With PET-OMat-S (machine-learned potential), we obtain for nickel-site beryllium in Cu3Au-type PtNi3 (1/24 substitution) a substitution energy of -0.75 eV.

With PBEsol, we obtain for phosphorus-site tin in CaAuP [P6_3/mmc] (1/8 substitution) (remark: doubtful) a substitution energy of 1.09 eV.

With PBEsol, we obtain for palladium-site copper (site 1 of 3) in Pd3Ni5Ge4 [Pm] (1/6 substitution) a substitution energy of 0.72 eV.

With PET-OMat-S (machine-learned potential), we obtain for arsenic-site antimony (site 5 of 6) in Ga5BAs6 [P1] (1/24 substitution) a substitution energy of -0.01 eV.

Calculations on selenium-site iodine (next to 3 Cu and 3 Hf) in Cu2HfSe3 [P-1] (1/12 substitution) with PET-OMat-S (machine-learned potential) yield a substitution energy of 1.27 eV.

With optB88-vdW, we obtain for nickel-site copper in ScRh2Ni [P4/mmm] (1/8 substitution) (remark: doubtful: it includes the strain energy of another functional's geometry) a substitution energy of 0.13 eV.

With PBEsol, we obtain for Ga substituting for Si in KLaSiSe4 [P21] (1 in 4) a substitution energy of 0.83 eV.

Calculations on tellurium-site arsenic in stannite Cu2CdGeTe4 (1/16 substitution) with PBEsol yield a substitution energy of 0.52 eV.

Calculations on silicon-site bismuth (5-fold site) in GdCoSi3 [I4mm] (1/15 substitution) with PBEsol yield a substitution energy of 2.17 eV.

With MACE-MPA-0 (machine-learned potential), we obtain for Pb substituting for Cu (site 2 of 3) in Cu2GaAlO4 [Imm2] (1 in 8) a substitution energy of 1.36 eV.

Calculations on oxygen-site nitrogen (5-fold site) in caesium iodate (CsIO3) [Pmn2_1] (1/18 substitution) with optB88-vdW (remark: doubtful: it includes the strain energy of another functional's geometry) yield a substitution energy of 4.32 eV.

With MACE-MPA-0 (machine-learned potential), we obtain for Ta substituting for Hf in HfTi4N5 [I4/mmm] (1 in 5) a substitution energy of 1.52 eV.

With PBEsol, we obtain for chromium-site molybdenum in Cr2Pt9Cu [P4/mmm] (1/8 substitution) a substitution energy of -0.42 eV.

With HSE06, we obtain for nitrogen-site carbon in GaAlNSb [Cc] (1/8 substitution) a substitution energy of 2.34 eV.

Calculations on silver-site copper (next to 2 Ag, 4 Al and 6 Zn) in Ag3Zn4Al2 [C2/m] (1/12 substitution) with r²SCAN yield a substitution energy of -0.12 eV.

Calculations on copper-site gold (14-fold site) in WRuCu2Al6 [C2] (1/6 substitution) with PBEsol yield a substitution energy of -0.50 eV.

With MACE-MPA-0+D3(BJ) (machine-learned potential), we obtain for silicon-site gallium in Zn2SiO5 [Imm2] (1/4 substitution) a substitution energy of 4.29 eV.

Calculations on arsenic-site tin (4-fold site) in Sr2MgRh4As3 [C222] (1/9 substitution) with HSE06 yield a substitution energy of -0.13 eV.

Calculations on yttrium-site titanium (site 2 of 2) in CaY2ZrO6 [R3] (1/8 substitution) with PBEsol yield a substitution energy of 2.73 eV.

With PET-OMat-S (machine-learned potential), we obtain for iron-site copper (next to 1 B, 4 Fe, 1 Nb and 4 Ta) in TaNbFe2B2 [Amm2] (1/10 substitution) a substitution energy of 0.53 eV.

With PET-OMat-S (machine-learned potential), we obtain for indium-site nickel (3-fold site) in In3Se4 [R-3m] (1/12 substitution) (remark: doubtful: it includes the strain energy of another functional's geometry) a substitution energy of 1.22 eV.

With PET-MAD-S 1.6 (machine-learned potential), we obtain for gallium-site tin in Sc4Pd2AuGa [R-3m] (1/4 substitution) a substitution energy of 0.13 eV.

Calculations on silicon-site carbon (site 5 of 7) in ordered Sn0.25Ge0.3125Si0.4375 [P3m1] (1/21 substitution) with r²SCAN (remark: doubtful) yield a substitution energy of 2.71 eV.

Calculations on S substituting for P (next to 3 Al and 1 In) in InAl5P6 [C222] (1 in 12) with PET-OMat-S+D3(BJ) (machine-learned potential) yield a substitution energy of -0.45 eV.